DFT (r2SCAN) predicts that Mo1 Pt1 (Amm2, orthorhombic) has a calculated band gap with SOC of 0.00 eV.